Relaxed structures from a DFT study of interstitial H at the (-111) twin boundary in monoclinic HfO2

They can include metastable forms and reference structures, such as a clean host or a free molecule. Learned potentials proposed many of the starting structures, and made any amorphous part.

A periodic cell (HHf120O240, charge -1), relaxed in r2SCAN:
361
Lattice="10.2331 -6.5272 0 9.9524 6.5272 0 3.0351 1.2752 31.4417" pbc="T T T"
O 6.107 -0.456 0.081
O 12.836 -0.455 0.081
O 9.331 6.072 0.082
O 7.743 -3.896 0.312
O 4.239 2.633 0.31
O 10.967 2.632 0.311
O 3.998 -1.737 0.514
O 10.727 -1.738 0.513
O 17.456 -1.737 0.513
Hf 4.171 0.423 0.562
Hf 10.902 0.423 0.561
Hf 17.629 0.423 0.564
Hf 6.005 -2.545 0.777
Hf 12.735 -2.544 0.775
Hf 9.23 3.983 0.777
Hf 9.524 -3.239 1.171
Hf 6.019 3.29 1.171
Hf 12.747 3.29 1.174
O 11.444 -4.106 1.272
Hf 0.995 0.379 1.29
Hf 7.723 0.379 1.286
Hf 14.452 0.38 1.29
O 7.94 2.421 1.272
O 14.667 2.421 1.272
O 7.937 -1.781 1.621
O 14.666 -1.781 1.621
O 11.161 4.746 1.623
O 9.243 -5.256 1.873
O 5.738 1.271 1.868
O 12.467 1.272 1.871
O 2.955 0.461 2.188
O 9.686 0.46 2.185
O 16.414 0.463 2.19
O 5.732 -2.104 2.834
O 12.461 -2.102 2.832
O 8.956 4.426 2.834
O 9.682 -2.936 3.213
O 6.177 3.591 3.213
O 12.906 3.592 3.216
O 0.758 0.166 3.46
O 7.487 0.165 3.456
O 14.216 0.166 3.459
Hf 7.668 -2.022 3.745
Hf 14.398 -2.022 3.746
Hf 10.891 4.505 3.749
O 7.511 -4.06 3.874
O 4.003 2.466 3.867
O 10.735 2.465 3.869
Hf 9.459 -4.977 4.021
Hf 5.953 1.548 4.013
Hf 12.685 1.549 4.02
Hf 2.71 0.904 4.191
Hf 9.444 0.902 4.186
Hf 16.169 0.905 4.194
Hf 4.471 -2.014 4.447
Hf 11.202 -2.017 4.442
O 4.656 0.018 4.351
O 11.389 0.017 4.354
O 18.116 0.019 4.357
Hf 7.696 4.516 4.445
O 7.931 2.321 4.748
O 11.43 -4.206 4.757
O 14.658 2.322 4.756
O 9.211 -1.123 4.947
O 15.938 -1.121 4.948
O 12.433 5.405 4.953
O 6.394 -1.904 5.335
O 13.123 -1.911 5.334
O 9.618 4.618 5.337
O 9.252 -4.535 6.013
O 5.747 1.993 5.998
O 12.478 1.997 6.008
O 2.941 1.175 6.376
O 9.678 1.171 6.369
O 16.404 1.175 6.379
O 10.952 -2.243 6.589
O 7.448 4.286 6.591
O 14.177 4.283 6.593
Hf 11.183 -4.438 6.912
Hf 7.694 2.088 6.885
Hf 14.415 2.09 6.908
O 7.501 0.055 7.022
O 14.223 0.055 7.01
O 10.719 6.58 7.021
Hf 2.71 -0.838 7.162
Hf 9.448 -0.839 7.153
Hf 16.171 -0.834 7.163
Hf 6.2 -1.501 7.344
Hf 12.925 -1.498 7.342
Hf 9.42 5.026 7.35
O 8.146 -2.393 7.456
O 14.872 -2.393 7.46
O 11.37 4.132 7.464
Hf 4.446 2.101 7.582
Hf 11.184 2.097 7.594
Hf 17.911 2.101 7.602
O 4.689 -0.094 7.896
O 11.424 -0.091 7.898
O 18.15 -0.093 7.908
O 12.696 -3.512 8.106
O 9.197 3.005 8.098
O 15.926 3.012 8.111
O 9.895 -4.328 8.494
O 6.392 2.201 8.452
O 13.12 2.197 8.485
O 9.262 -0.444 9.149
O 15.96 -0.413 9.144
O 2.508 -0.422 9.158
O 6.441 -1.228 9.526
O 13.158 -1.217 9.528
O 9.666 5.296 9.529
O 4.216 1.873 9.72
O 10.942 1.868 9.736
O 17.666 1.868 9.74
Hf 4.423 -0.329 10.045
Hf 11.186 -0.328 10.067
Hf 17.908 -0.31 10.065
O 7.488 4.177 10.135
O 14.21 4.173 10.146
O 10.985 -2.364 10.162
Hf 12.922 -3.24 10.305
Hf 9.435 3.281 10.301
Hf 16.157 3.29 10.312
Hf 6.203 2.631 10.429
Hf 9.687 -3.927 10.518
Hf 12.909 2.627 10.496
O 11.651 -4.802 10.621
O 8.134 1.709 10.575
O 14.859 1.736 10.609
Hf 7.984 -0.332 10.732
Hf 14.674 -0.287 10.746
Hf 11.166 6.224 10.774
O 8.164 -2.516 11.042
O 14.91 -2.494 10.99
O 11.393 4.035 11.028
O 5.969 0.59 11.24
O 12.693 0.602 11.29
O 19.427 0.579 11.28
O 16.593 -0.199 11.618
O 3.185 -0.215 11.663
O 9.912 -0.233 11.656
O 12.723 -2.767 12.296
O 9.216 3.653 12.291
O 15.925 3.73 12.308
O 9.908 -3.613 12.65
O 6.427 2.912 12.571
O 13.134 2.932 12.633
O 7.703 -0.557 12.841
O 14.429 -0.58 12.895
O 10.953 5.981 12.886
Hf 14.751 -2.716 13.094
Hf 7.926 -2.737 13.219
O 4.235 1.781 13.178
O 10.94 1.758 13.214
Hf 11.167 3.813 13.185
Hf 6.137 0.872 13.271
O 17.687 1.757 13.265
Hf 12.854 0.925 13.454
Hf 19.588 0.845 13.555
O 18.284 -0.712 13.75
Hf 2.926 0.226 13.707
Hf 9.629 0.219 13.711
Hf 16.372 0.191 13.67
Hf 11.407 -2.753 13.864
Hf 7.973 3.762 13.907
Hf 14.699 3.768 13.932
O 11.691 -0.663 13.98
O 4.921 -0.584 13.966
O 11.502 -4.892 14.127
O 14.736 1.603 14.109
O 7.877 1.533 14.184
O 16.244 -1.921 14.396
O 9.517 -1.824 14.387
O 12.764 4.656 14.439
O 9.908 4.093 14.731
O 13.471 -2.772 14.786
O 6.649 -2.482 14.783
H 13.49 -3.727 15.097
O 3.126 1.201 15.543
O 12.598 1.692 15.527
O 16.562 0.992 15.554
O 9.794 1.071 15.56
O 9.304 -4.247 15.775
O 5.836 2.13 15.874
O 11.44 -3.021 16.07
O 14.622 3.387 16.118
O 7.948 3.46 16.068
O 7.992 -0.776 16.244
O 14.665 -0.831 16.164
Hf 11.259 -5.263 16.304
Hf 14.631 1.229 16.348
Hf 7.851 1.313 16.409
O 11.422 5.772 16.484
Hf 16.232 -2.28 16.565
Hf 9.47 -2.246 16.579
Hf 12.749 4.321 16.614
Hf 9.442 4.996 16.606
Hf 6.192 -1.69 16.775
Hf 12.869 -1.664 16.857
O 4.249 -0.801 16.942
O 10.917 -0.8 17.021
O 17.672 -0.83 16.979
Hf 11.141 1.25 17.018
Hf 17.898 1.241 17.025
Hf 4.393 1.254 17.11
O 10.924 3.388 17.274
O 14.345 -3.076 17.386
O 17.565 3.434 17.376
O 6.327 0.36 17.626
O 13.069 0.388 17.637
O 19.796 0.472 17.677
O 12.62 -5.189 17.988
O 15.843 1.338 17.965
O 9.1 1.393 17.988
O 9.825 -2.826 18.548
O 6.333 3.687 18.542
O 13.068 3.721 18.56
O 12.615 -1.968 18.928
O 15.845 4.543 18.928
O 9.152 4.556 18.903
O 4.608 1.473 19.25
O 11.319 1.462 19.205
O 18.032 1.467 19.226
Hf 11.083 3.652 19.439
Hf 7.863 -2.888 19.496
Hf 14.61 -2.875 19.509
O 8.08 -0.834 19.563
O 14.802 -0.831 19.561
O 11.301 5.687 19.611
Hf 19.564 0.035 19.726
Hf 6.117 0.05 19.748
Hf 12.833 0.074 19.75
Hf 2.598 0.74 19.905
Hf 9.35 0.731 19.919
Hf 16.079 0.732 19.913
O 7.396 1.599 20.142
O 14.125 1.603 20.134
Hf 7.628 3.644 20.127
Hf 11.091 -2.899 20.158
O 20.846 1.601 20.161
Hf 14.324 3.645 20.167
O 10.867 -0.703 20.479
O 17.596 -0.715 20.464
O 14.09 5.823 20.478
O 13.084 -3.761 20.707
O 9.589 2.748 20.695
O 16.306 2.75 20.713
O 9.161 -2.952 21.07
O 15.91 -2.945 21.064
O 12.376 3.554 21.053
O 6.321 -0.435 21.738
O 13.05 -0.427 21.738
O 19.77 -0.414 21.746
O 9.118 0.421 22.108
O 15.85 0.419 22.106
O 12.347 6.957 22.13
O 11.336 -2.679 22.324
O 7.846 3.85 22.312
O 14.558 3.851 22.323
Hf 11.098 -0.492 22.619
Hf 17.833 -0.491 22.613
Hf 14.318 6.043 22.617
O 11.294 1.546 22.711
O 4.574 1.555 22.705
O 18.02 1.552 22.714
Hf 12.846 -4.085 22.88
Hf 9.341 2.442 22.873
Hf 16.067 2.439 22.882
Hf 5.872 3.097 23.04
Hf 12.586 3.097 23.033
Hf 9.366 -3.435 23.051
O 14.148 -2.541 23.233
O 10.637 3.986 23.235
O 17.363 3.985 23.244
Hf 7.607 -0.499 23.315
Hf 14.34 -0.5 23.313
Hf 10.83 6.032 23.311
O 7.374 1.691 23.62
O 14.1 1.689 23.619
O 20.827 1.692 23.629
O 9.591 -1.419 23.84
O 16.327 -1.421 23.838
O 12.817 5.105 23.837
O 12.389 -0.558 24.213
O 19.113 -0.553 24.217
O 5.658 -0.55 24.213
O 13.05 -4.565 24.877
O 9.544 1.959 24.873
O 16.271 1.956 24.878
O 5.629 2.779 25.236
O 12.355 2.778 25.236
O 19.082 2.78 25.24
O 7.845 -0.283 25.471
O 14.575 -0.284 25.468
O 11.07 6.244 25.47
O 11.324 -2.591 25.802
Hf 7.605 1.899 25.78
Hf 14.331 1.899 25.778
Hf 21.062 1.899 25.783
O 7.822 3.936 25.802
O 14.55 3.935 25.799
Hf 9.363 -1.726 26
Hf 16.094 -1.727 25.997
Hf 12.587 4.8 25.994
Hf 5.873 -1.044 26.188
Hf 12.603 -1.045 26.189
Hf 19.332 -1.044 26.19
O 10.632 -0.167 26.387
O 17.36 -0.168 26.392
Hf 4.111 1.881 26.437
Hf 10.838 1.882 26.434
Hf 17.564 1.88 26.439
O 13.856 6.36 26.387
O 14.119 -2.459 26.713
O 10.614 4.068 26.713
O 17.342 4.069 26.714
O 6.084 0.983 27.018
O 12.813 0.982 27.017
O 19.541 0.984 27.019
O 12.382 -4.689 27.398
O 8.876 1.837 27.396
O 15.604 1.838 27.396
O 9.611 -2.403 27.938
O 16.34 -2.403 27.937
O 12.836 4.125 27.936
O 12.39 -1.371 28.335
O 8.887 5.157 28.336
O 15.614 5.158 28.335
O 4.349 2.086 28.576
O 11.078 2.085 28.573
O 17.806 2.085 28.576
Hf 14.302 -2.26 28.872
Hf 10.799 4.267 28.871
Hf 17.526 4.267 28.872
O 7.782 -0.193 28.959
O 14.511 -0.193 28.958
O 11.007 6.335 28.959
Hf 12.518 0.669 29.149
Hf 5.79 0.669 29.15
Hf 19.247 0.669 29.151
Hf 9.218 1.261 29.362
Hf 15.946 1.26 29.362
Hf 22.674 1.26 29.364
Hf 10.839 -2.305 29.532
Hf 17.568 -2.305 29.53
Hf 14.063 4.223 29.53
O 10.687 -0.232 29.681
O 17.416 -0.232 29.682
O 13.911 6.296 29.682
O 7.263 2.063 29.819
O 13.992 2.063 29.818
O 20.721 2.063 29.819
O 12.866 -3.103 30.142
O 9.362 3.421 30.139
O 16.089 3.422 30.138
O 8.893 -2.103 30.358
O 15.621 -2.103 30.357
O 12.117 4.424 30.358
O 5.298 1.446 31.163
O 12.028 1.445 31.162
O 18.757 1.446 31.165

A periodic cell (HHf120O240, charge -1), relaxed in r2SCAN:
361
Lattice="10.2331 -6.5272 0 9.9524 6.5272 0 3.0351 1.2752 31.4417" pbc="T T T"
O 6.108 -0.482 0.095
O 12.837 -0.481 0.095
O 9.332 6.047 0.096
O 7.744 -3.922 0.326
O 4.24 2.607 0.325
O 10.968 2.606 0.326
O 3.999 -1.763 0.527
O 10.728 -1.763 0.527
O 17.456 -1.763 0.526
Hf 4.173 0.397 0.578
Hf 10.903 0.397 0.577
Hf 17.631 0.398 0.58
Hf 6.007 -2.57 0.791
Hf 12.736 -2.57 0.79
Hf 9.231 3.957 0.791
Hf 9.526 -3.265 1.186
Hf 6.02 3.264 1.186
Hf 12.748 3.263 1.187
O 11.446 -4.132 1.285
Hf 0.996 0.353 1.305
Hf 7.724 0.353 1.301
Hf 14.453 0.354 1.304
O 7.94 2.395 1.286
O 14.668 2.395 1.286
O 7.938 -1.807 1.635
O 14.667 -1.806 1.635
O 11.162 4.72 1.636
O 9.244 -5.282 1.887
O 5.739 1.245 1.883
O 12.468 1.246 1.885
O 2.956 0.435 2.203
O 9.686 0.434 2.2
O 16.414 0.437 2.204
O 5.732 -2.13 2.848
O 12.461 -2.129 2.846
O 8.955 4.399 2.847
O 9.682 -2.963 3.228
O 6.176 3.564 3.228
O 12.905 3.565 3.229
O 0.758 0.139 3.474
O 7.487 0.139 3.47
O 14.215 0.14 3.472
Hf 7.668 -2.049 3.759
Hf 14.397 -2.048 3.76
Hf 10.89 4.478 3.761
O 7.511 -4.087 3.888
O 4.003 2.439 3.883
O 10.734 2.439 3.882
Hf 9.459 -5.004 4.037
Hf 5.952 1.521 4.029
Hf 12.683 1.522 4.033
Hf 2.71 0.878 4.207
Hf 9.442 0.877 4.202
Hf 16.169 0.878 4.208
O 4.656 -0.009 4.366
O 11.387 -0.01 4.367
O 18.116 -0.008 4.37
Hf 4.471 -2.041 4.46
Hf 11.201 -2.043 4.457
Hf 7.694 4.488 4.459
O 11.429 -4.233 4.772
O 7.927 2.294 4.765
O 14.657 2.295 4.769
O 9.21 -1.15 4.96
O 15.937 -1.148 4.961
O 12.432 5.377 4.966
O 6.394 -1.932 5.348
O 13.122 -1.936 5.347
O 9.616 4.591 5.349
O 9.251 -4.563 6.028
O 5.745 1.964 6.015
O 12.476 1.968 6.02
O 2.941 1.145 6.391
O 9.674 1.143 6.384
O 16.403 1.148 6.392
O 10.951 -2.272 6.603
O 7.445 4.259 6.604
O 14.176 4.256 6.605
Hf 11.181 -4.467 6.929
Hf 7.685 2.06 6.907
Hf 14.414 2.062 6.92
O 7.497 0.027 7.038
O 14.221 0.028 7.025
O 10.717 6.552 7.036
Hf 2.708 -0.867 7.173
Hf 9.446 -0.866 7.166
Hf 16.168 -0.861 7.176
Hf 6.201 -1.533 7.356
Hf 12.923 -1.526 7.356
Hf 9.416 4.998 7.36
O 8.145 -2.422 7.467
O 14.869 -2.421 7.47
O 11.365 4.104 7.473
Hf 4.445 2.076 7.6
Hf 11.18 2.069 7.605
Hf 17.911 2.073 7.618
O 4.69 -0.124 7.912
O 11.42 -0.119 7.91
O 18.146 -0.12 7.92
O 12.696 -3.542 8.12
O 9.192 2.978 8.111
O 15.924 2.983 8.124
O 9.893 -4.358 8.51
O 6.385 2.179 8.477
O 13.116 2.174 8.494
O 2.51 -0.457 9.17
O 9.256 -0.473 9.16
O 15.957 -0.448 9.158
O 6.439 -1.26 9.541
O 13.155 -1.249 9.537
O 9.659 5.265 9.537
O 4.211 1.842 9.739
O 10.937 1.837 9.744
O 17.666 1.841 9.755
Hf 4.432 -0.361 10.047
Hf 11.181 -0.359 10.077
Hf 17.9 -0.34 10.076
O 10.983 -2.394 10.174
O 7.48 4.149 10.155
O 14.209 4.145 10.165
Hf 12.924 -3.269 10.321
Hf 9.425 3.246 10.311
Hf 16.156 3.255 10.329
Hf 9.691 -3.954 10.541
Hf 6.183 2.615 10.467
Hf 12.907 2.593 10.503
O 11.652 -4.839 10.632
O 8.123 1.682 10.595
O 14.856 1.705 10.615
Hf 7.98 -0.358 10.747
Hf 14.67 -0.326 10.765
Hf 11.152 6.188 10.77
O 14.891 -2.521 11.026
O 11.387 4.003 11.034
O 8.169 -2.547 11.064
O 19.423 0.546 11.291
O 5.96 0.558 11.256
O 12.688 0.572 11.293
O 16.592 -0.217 11.631
O 3.179 -0.254 11.675
O 9.902 -0.255 11.661
O 12.7 -2.806 12.305
O 9.206 3.626 12.299
O 15.931 3.693 12.324
O 6.408 2.876 12.604
O 13.135 2.896 12.638
O 9.922 -3.661 12.676
O 7.702 -0.588 12.858
O 14.424 -0.589 12.905
O 10.947 5.945 12.882
Hf 7.942 -2.769 13.237
Hf 14.674 -2.739 13.184
O 4.214 1.738 13.198
O 10.932 1.735 13.215
Hf 11.156 3.772 13.188
Hf 6.132 0.846 13.284
O 17.692 1.727 13.285
Hf 12.854 0.903 13.459
Hf 19.591 0.813 13.553
Hf 2.919 0.158 13.666
Hf 9.633 0.184 13.717
Hf 16.372 0.158 13.682
O 18.282 -0.743 13.753
Hf 11.451 -2.77 13.914
Hf 7.958 3.731 13.912
Hf 14.707 3.731 13.941
O 11.65 -0.667 13.95
O 4.906 -0.617 13.964
O 14.74 1.579 14.129
O 11.511 -4.964 14.173
O 7.87 1.504 14.204
O 9.522 -1.862 14.413
O 16.242 -1.944 14.42
O 12.765 4.616 14.432
O 9.906 4.073 14.734
O 13.415 -2.679 14.788
O 6.649 -2.506 14.799
H 13.475 -4.287 15.216
O 3.183 1.296 15.55
O 12.602 1.65 15.525
O 16.567 0.97 15.568
O 9.8 1.054 15.567
O 9.294 -4.266 15.812
O 5.855 2.099 15.914
O 11.43 -3.083 16.12
O 7.959 3.44 16.078
O 14.617 3.37 16.139
O 14.711 -0.854 16.211
Hf 11.216 -5.279 16.336
O 7.991 -0.795 16.255
Hf 14.637 1.204 16.362
Hf 7.869 1.292 16.419
O 11.449 5.783 16.414
Hf 9.475 -2.268 16.597
Hf 16.247 -2.301 16.585
Hf 12.756 4.316 16.617
Hf 9.447 4.974 16.6
Hf 6.201 -1.712 16.785
Hf 12.901 -1.719 16.813
O 4.257 -0.781 16.89
O 17.684 -0.856 16.997
O 10.943 -0.83 16.996
Hf 11.156 1.217 17.021
Hf 17.893 1.213 17.042
Hf 4.461 1.239 17.199
O 10.94 3.386 17.275
O 14.357 -3.113 17.409
O 17.565 3.418 17.396
O 13.081 0.359 17.638
O 6.349 0.335 17.669
O 19.805 0.439 17.7
O 12.654 -5.257 17.995
O 15.852 1.322 17.98
O 9.118 1.364 18
O 9.828 -2.839 18.567
O 6.338 3.662 18.565
O 13.078 3.736 18.568
O 12.624 -1.995 18.935
O 9.159 4.531 18.921
O 15.845 4.527 18.942
O 11.334 1.445 19.206
O 18.04 1.445 19.243
O 4.632 1.456 19.291
Hf 11.09 3.632 19.447
Hf 7.87 -2.909 19.512
Hf 14.612 -2.881 19.532
O 8.089 -0.857 19.593
O 14.813 -0.848 19.578
O 11.304 5.664 19.628
Hf 12.841 0.045 19.745
Hf 19.569 0.009 19.748
Hf 6.138 0.021 19.791
Hf 2.603 0.715 19.924
Hf 9.364 0.714 19.934
Hf 16.087 0.717 19.93
O 14.13 1.585 20.134
Hf 7.636 3.623 20.146
Hf 11.104 -2.916 20.17
O 7.41 1.578 20.165
O 20.856 1.581 20.163
Hf 14.328 3.624 20.18
O 10.876 -0.721 20.488
O 17.603 -0.736 20.481
O 14.098 5.804 20.5
O 13.091 -3.785 20.723
O 9.602 2.724 20.71
O 16.311 2.732 20.729
O 9.17 -2.977 21.086
O 15.917 -2.959 21.085
O 12.382 3.53 21.063
O 13.058 -0.448 21.745
O 6.33 -0.462 21.768
O 19.776 -0.431 21.764
O 9.127 0.398 22.125
O 15.855 0.401 22.12
O 12.352 6.935 22.15
O 11.344 -2.699 22.336
O 7.855 3.829 22.328
O 14.563 3.83 22.338
Hf 11.108 -0.514 22.631
Hf 17.838 -0.512 22.63
Hf 14.323 6.021 22.64
O 4.58 1.533 22.721
O 11.301 1.525 22.726
O 18.025 1.531 22.731
Hf 12.852 -4.107 22.897
Hf 9.348 2.419 22.89
Hf 16.072 2.419 22.9
Hf 12.592 3.075 23.046
Hf 9.373 -3.456 23.066
Hf 5.878 3.075 23.057
O 14.153 -2.562 23.25
O 10.644 3.965 23.248
Hf 7.62 -0.521 23.34
Hf 14.344 -0.521 23.324
O 17.37 3.964 23.263
Hf 10.835 6.01 23.33
O 7.38 1.668 23.636
O 14.105 1.668 23.634
O 20.832 1.672 23.644
O 9.6 -1.441 23.856
O 16.332 -1.441 23.852
O 12.822 5.082 23.855
O 5.665 -0.57 24.234
O 12.396 -0.58 24.225
O 19.118 -0.575 24.233
O 13.055 -4.59 24.893
O 9.549 1.937 24.889
O 16.276 1.933 24.893
O 5.633 2.757 25.252
O 12.36 2.755 25.25
O 19.087 2.757 25.256
O 7.853 -0.306 25.49
O 14.58 -0.307 25.482
O 11.075 6.222 25.487
O 11.33 -2.614 25.816
Hf 7.609 1.878 25.797
Hf 14.335 1.876 25.794
Hf 21.066 1.876 25.799
O 7.826 3.913 25.817
O 14.554 3.913 25.816
Hf 9.37 -1.75 26.018
Hf 16.097 -1.749 26.013
Hf 12.592 4.776 26.012
Hf 5.878 -1.067 26.207
Hf 12.609 -1.067 26.203
Hf 19.336 -1.066 26.206
O 10.638 -0.19 26.402
O 17.364 -0.191 26.407
Hf 10.843 1.859 26.45
O 13.859 6.336 26.405
Hf 4.115 1.858 26.453
Hf 17.569 1.858 26.455
O 14.123 -2.482 26.728
O 10.618 4.045 26.728
O 17.346 4.045 26.73
O 6.088 0.96 27.034
O 12.817 0.958 27.032
O 19.545 0.96 27.035
O 12.386 -4.711 27.413
O 8.881 1.815 27.411
O 15.607 1.815 27.412
O 9.616 -2.428 27.953
O 16.343 -2.428 27.951
O 12.839 4.099 27.952
O 12.394 -1.395 28.349
O 8.89 5.133 28.351
O 15.617 5.134 28.352
O 4.352 2.062 28.591
O 11.081 2.061 28.588
O 17.809 2.061 28.592
Hf 14.305 -2.284 28.886
Hf 10.801 4.242 28.886
Hf 17.528 4.243 28.888
O 7.786 -0.217 28.973
O 14.514 -0.217 28.972
O 11.01 6.31 28.973
Hf 5.792 0.645 29.167
Hf 12.521 0.644 29.165
Hf 19.25 0.644 29.167
Hf 9.22 1.236 29.378
Hf 15.948 1.236 29.378
Hf 22.677 1.235 29.379
Hf 10.843 -2.33 29.547
Hf 17.57 -2.33 29.545
Hf 14.065 4.197 29.546
O 10.69 -0.257 29.695
O 17.418 -0.257 29.696
O 13.913 6.271 29.697
O 7.266 2.038 29.834
O 13.994 2.038 29.833
O 20.723 2.038 29.834
O 12.868 -3.127 30.157
O 9.365 3.396 30.154
O 16.092 3.398 30.155
O 8.896 -2.128 30.373
O 15.624 -2.129 30.371
O 12.119 4.398 30.372
O 5.3 1.42 31.178
O 12.029 1.42 31.176
O 18.758 1.421 31.179
